DFT results

- InGaZnO<sub>4</sub> with an amorphous structure, O atom (bonded to 1 In and 2 Ga; 3.43 Å from the defect) at an O vacancy (charge 0; the missing O was bonded to 1 In and 2 Zn; nearest metals Zn at 1.9 Å, In at 1.9 Å, Zn at 2.3 Å, Ga at 2.8 Å and Ga at 3.0 Å): r2SCAN meta-GGA (remark: such values missed their lab check; a learned potential made the glass) ¹⁷O NMR quadrupolar coupling parameter C_Q 5.51 MHz, quadrupole asymmetry parameter η 0.71